Simulation summary

AlF3 (01-12)/CuBS2 (101)
functional: r²SCAN+rVV10
work of interfacial separation: 0.50 J m-2
minimum interfacial distance: 2.09 Å
potential step due to the interface dipole: 0.92 eV